When 1,2,4-triazole adsorbed on Si0.5Ge0.5(100)-(2×1), with one H on each dimer atom (not dissociated, surface concentration 0.82E14 cm-2) is calculated with r²SCAN+rVV10 (remark: one random arrangement of the alloy), the shortest nonbonded distance from adsorbate N to surface Ge is 3.43 Å, the largest change in C-N bond length on adsorption is -0.002 Å, the largest change in N-N bond length on adsorption is 0.001 Å and the largest change in C-H bond length on adsorption is 0.000 Å.

When H2O* + I* -> HI* + OH* on Mo (321) is calculated with harmonic transition-state theory on r²SCAN+rVV10//rev-vdW-DF2 (remark: the same calculation in rev-vdW-DF2 missed its lab check on barriers), the log10 of the forward rate constant in s⁻¹ (200 °C, per site at unit coverages) is 2.7, the log10 of the forward rate constant in s⁻¹ (300 °C, per site at unit coverages) is 4.3, the log10 of the forward rate constant in s⁻¹ (400 °C, per site at unit coverages) is 5.4 and the log10 of the backward rate constant in s⁻¹ (300 °C, per site at unit coverages) is 11.1.

When perovskite SrTiO3 with 1 La for Sr and 1 Li for Sr in 4 formula units (lowest arrangement found, stress-free, space group Cm, pseudocubic axes a ≤ b ≤ c) is calculated with PBEsol (remark: the same calculation in PBEsol on the r2SCAN+rVV10 structure missed its lab check), the optical permittivity along a is 5.96, the optical permittivity along b is 5.79 and the optical permittivity along c is 5.74.

When the etch step (*Cl)(*O)2ZnCl → the surface without it + ZnCl2(g) (ZnCl2 leaving; once the site has reacted with 2 HCl) on pristine amorphous InGaZnO4 surface (1.16 nm^2 surface supercell) is calculated with r²SCAN+rVV10 (remark: one patch of a glass that a learned potential made; the saddle covers only part of the step), the Zn-O distance at the transition state (a bond that the reaction breaks, shorter of two) is 1.93 Å, the Zn-O distance at the transition state (a bond that the reaction breaks, longer of two) is 2.03 Å, the Cl-Zn distance at the transition state (a bond that the reaction breaks) is 2.74 Å and the lower bound on the transition state's imaginary frequency is 62 cm-1.

We ran ωB97X-D3(BJ) on the gas-phase complex formed between MoO2I2 and CH3OH prior to the addition step that gives Mo(OHCH2O)(OH)I2 (multiplicity: singlet) and found that its entropy at 298 K and 1 bar relative to the separated reactants is -155.3 J/(mol K), its Mo-O distance (additional bond between the two reactants) is 2.30 Å, its Mo-O Mayer bond order (additional bond between the two reactants) is 0.29 and its total Hirshfeld charge on the first reactant's atoms is -0.20 e.

We ran PBE0-D3(BJ)//ωB97X-D3(BJ) on the gas-phase dissociation HfCl4(NHMe2) → HfCl3(NHMe2) + Cl (remark: not checked against measurements) and found that its bond dissociation energy at 0 K is 5.06 eV.

When an In atom (bonded to 6 O; 3.96 Å from the defect) at an O vacancy (charge 0; the missing O was bonded to 2 In and 1 Zn; nearest metals In at 1.7 Å, Zn at 2.0 Å, In at 2.2 Å, In at 3.1 Å and Zn at 3.8 Å) in amorphous In-Zn oxide (In:Zn = 1:1) is calculated with LAK on r²SCAN geometries (remark: such values missed their lab check, which had only other elements; a learned potential made the glass), the quadrupole coupling C_Q of ¹¹⁵In is 40 MHz.

When the gas-phase dissociation CH2ClCH2Cl⁻ (in loosely held pieces) → CH2Cl⁻ + CH2Cl (parent molecule: 1,2-dichloroethane) is calculated with ωB97M-V//ωB97X-D3(BJ) (remark: not checked against measurements), the dissociation energy at 0 K is 3.53 eV.

When dual cation-doped m-Hf0.5Zr0.5O2 (P21/c) with Gd on 6.25% and Si on 3.12% of cation sites and charge-compensating vacancies on 1.56% of O sites (zero external stress, random alloy modelled by one Zr15Hf14Gd2SiO63 SQS) is calculated with PBEsol (remark: not checked against measurements), the energy relative to the polar Pca21 phase is -42.0 meV per formula unit.

When tetragonal (P42/nmc) Hf0.5Zr0.5O2 with V on 12.5% of the cation sites and N on 6.25% of the anion sites (stress-free, one quasi-random Hf14Zr14V4O60N4 cell) is calculated with HSE06 on r²SCAN+rVV10 geometries (remark: not checked against measurements; the tetragonal cell is distorted, and is tetragonal only on average), the theoretical band gap (counting any defect levels) is 3.60 eV.

When the HI adsorption complex on clean Rh(111) (not dissociated, surface concentration 1.01E14 cm-2) is calculated with r²SCAN+rVV10 (remark: this method missed its lab check; at best metastable, as a reacted form is lower in r2SCAN+rVV10), the adsorption energy (negative if bound) is -0.97 eV.

When O at the asymmetric 31° grain boundary (-5 -3 4)/(-3 2 1) in θ-CuAl2 (lowest-energy structure located, 1.81 solutes per nm²) is calculated with PBEsol + Landauer transport (remark: the same calculation in r2SCAN missed its lab check on pure metals' clean boundaries), the specific resistance added to the clean boundary's is 0.126 fΩ m², the specific resistance is 1.06 fΩ m², the mean electron reflection probability (incident from the (-5 -3 4) grain) is 51.7 %, the mean electron reflection probability (incident from the (-3 2 1) grain) is 50.1 % and the Landauer conductance per area is 0.4811 ×10¹⁵ S/m².